Hf1 O6 Sb1 Sr2 (P21/c, No. 14)
functional: PBEsol
average DOS within approximately ±0.4 eV of the Fermi level: 0.199 states/eV per atom

platinum nickel sulfide PtNi3S6 (R-3, No. 148), R-3-type order, 50% pairs of dissimilar atoms
functional: HSE06
average DOS within approximately ±0.4 eV of the Fermi level: 0.415 states/eV per atom

intermetallic Mn3Pd5 (P2/m, No. 10)
functional: HSE06
average DOS within approximately ±0.4 eV of the Fermi level: 0.254 states/eV per atom
largest local magnetic moment (spin contribution): 4.406 μB
measured: Mn3Pd5 (orthorhombic, Cmmm): ordered moment = 4.2 μB (powder, for Mn, one of two inequivalent Mn sites, neutron diffraction)

intermetallic YScZr6Cu4 (Amm2, No. 38)
functional: PBEsol
remark: doubtful: it relaxed to a cell whose proportions differ from the given one's by over 8%
average DOS within approximately ±0.4 eV of the Fermi level: 0.892 states/eV per atom
total-energy difference E − E(ordered I4mm): -0.304 meV/atom